First-principles data

| compound | symmetry | system | method | result |
|---|---|---|---|---|
| Ruddlesden-Popper strontium orthotitanate | I4/mmm, tetragonal | under biaxial strain of +0.75% in the (100) plane | PET-MAD-S 1.6+D3(BJ) (machine-learned potential) | strain energy 1.356 meV/atom; mean in-plane normal stress in the tension-positive convention 2.136 GPa |
| Ga5Al3N8 | Cm, monoclinic | uniaxially strained by +2% along [001] | PET-OMat-S (machine-learned potential) | strain energy 3.713 meV/atom; uniaxial stress (tension positive) 5.249 GPa |
| Sc2InGaN4 | P21/m, monoclinic | under biaxial strain of -1.6% in the (001) plane | PET-OMat-S (machine-learned potential) | strain energy 7.827 meV/atom; mean in-plane normal stress in the tension-positive convention -6.989 GPa |
| Ta3NbC4 | Pm-3m | - | PBE | lattice parameter a 4.479 Å; crystallographic density D_x 12.64 g/cc; mean nearest-neighbour distance 2.239 Å |
| HfZr3TiN5 | Cm, monoclinic | uniaxially strained by -1.2% along [001] | PBE | electronic density of states near the Fermi level (within about 0.2 eV) 0.357 states/eV per atom |
| V2Mo2O11 | R-3m, rhombohedral | - | SevenNet-l3i5+D3(BJ) (machine-learned potential) | atomic volume 14 Å3/atom |
| Ge3Sn | P63mc, hexagonal | - | PET-OMat-S (machine-learned potential) | ΔH_f 0.0 eV atom⁻¹ |
| MgCdHgS3 | P3m1, trigonal | - | PBEsol | atomic volume 24 Å3/atom |